{"formula": "monoclinic Ag2Cs3KSb2", "sg": "Pm", "case": "(001) plane strained biaxially by +1.5%", "xc": "DFT (PBE)", "energy relative to the unstrained cell [meV/atom]": 0.617, "mean in-plane stress, positive in tension [GPa]": 0.163}
{"formula": "orthorhombic Al2Au3Co3", "sg": "Fmmm", "xc": "DFT (PBEsol)", "theoretical band gap [eV]": 0.00}
{"formula": "tetragonal FeNiSiV", "sg": "I-4m2", "case": "at p = 4 GPa", "xc": "DFT (PBE)", "theoretical band gap [eV]": 0.00}
{"formula": "hexagonal C5Nb4Ta", "sg": "P-6m2", "xc": "PET-OMat-S (machine-learned potential)", "lowest optical phonon at the zone centre (negative if imaginary) [cm⁻¹]": 51.86}
{"formula": "Na3Bi2", "sg": "C2/c", "xc": "DFT (PBE)", "volume [Å³ per atom]": 31.4}
{"formula": "CsScMo2O8", "sg": "P-3m1", "case": "+0.5% uniaxial strain along [1-100]", "xc": "DFT (PBE)", "mean electron mass [electron masses]": 1.18}
{"formula": "trigonal Ge2S5Sc2", "sg": "P-3m1", "xc": "LDA (VWN)", "mean electron mass [electron masses]": 0.35}
{"formula": "monoclinic CoFe3Ni8", "sg": "P2/m", "case": "(010) plane strained biaxially by +1.5%", "xc": "r2SCAN meta-GGA", "density of states within about 0.4 eV of the Fermi level [states/eV per atom]": 0.533, "spin polarisation near the Fermi level [%]": -47.19, "largest spin moment on one atom [μB]": 3.100}
{"formula": "trigonal CdMnS2", "sg": "P3m1", "xc": "DFT (PBE)", "remark": "not the ground state", "lowest optical phonon at the zone centre (negative if imaginary) [cm⁻¹]": 50.96}
{"formula": "Li2HfO3", "sg": "Immm", "xc": "DFT (PBEsol)", "volume [Å³ per atom]": 9.7}
{"formula": "orthorhombic BaGe", "sg": "Cmcm", "case": "+1% strain applied along the [001] axis", "xc": "DFT (PBEsol)", "longest distance from Ge to its first shell of neighbours [Å]": 2.635, "mean transverse strain [%]": -0.207}
{"formula": "trigonal As2MnNi", "sg": "P-3m1", "case": "(0001) plane strained biaxially by -1.2%", "xc": "DFT (PBE)", "remark": "not the ground state", "volume [Å³ per atom]": 14.8}